Computed values

With DFT (r2SCAN), we obtain for the (010) face of AlAg5 (Cmmm, No. 65) (slab thickness = 6.0 Å) a mean nearest-neighbour distance of 2.799 Å, a distance between the top and bottom atomic planes of the slab of 3.893 Å and a shortest interatomic distance of 2.793 Å. With hybrid DFT (HSE06), we obtain for the (001) face of ZnTl2F4 (I4/mmm, No. 139) (slab thickness = 13.8 Å) a mean nearest-neighbour distance of 2.281 Å, a distance between the top and bottom atomic planes of the slab of 11.31 Å and a shortest interatomic distance of 1.977 Å.